Simulation summary

| formula | symmetry | method | remark | E_mix (ref. ScYAsSb and ScYAsBi, both R3m) [meV per atom] |
|---|---|---|---|---|
| Sc4Y4As4Bi3Sb | R3m | r2SCAN+SOC | doubtful: it includes the strain energy of another functional's geometry | 0.603 |